Rb2MnF5 in No. 123, Ti-on-Mn substitution, 1 in every 4 substituted by DFT-r2SCAN (remark: doubtful: the moment doesn't fit the electron count, so bands are partly filled on this k-mesh) => total magnetization of the cell 4.684 μB, highest spin magnetic moment among all atomic sites 4.182 μB
VInF3 in No. 221, Mo-on-vanadium substitution, 1 in every 6 substituted by DFT-r2SCAN => lattice constant a 4.196 Å, volumetric strain based on volume per atom 1.490 %
Mg4Ag2Cu in No. 166, Sn-on-Mg substitution (11-fold site), 1 in every 16 substituted by AM05 (remark: doubtful: it includes the strain energy of another functional's geometry) => substitution energy -0.28 eV
Ga6AlSb7 in No. 1, Si-on-Ga substitution (site 5 of 6), 1 in every 12 substituted by DFT-HSE06 => calculated width of the largest electronic gap close to E_F 0.752 eV, calculated HOMO-LUMO gap 0.000 eV
UCu2As2 in No. 164 by DFT-r2SCAN => density of states N(E) averaged over approximately E_F ± 0.4 eV 0.517 states/eV per atom, spin polarisation near the Fermi level 71.35 %, highest spin magnetic moment among all atomic sites 2.130 μB
CdHfO3 in No. 148 by MACE-MPA-0 (machine-learned potential) => ΔH_f -2.68 eV atom⁻¹
Ta2HfVC3 in P1 by AM05 => density of states N(E) averaged over approximately E_F ± 0.4 eV 0.408 states/eV per atom
InAl2P3 in No. 146 by DFT-r2SCAN => calculated width of the largest electronic gap close to E_F 2.072 eV, calculated HOMO-LUMO gap 2.072 eV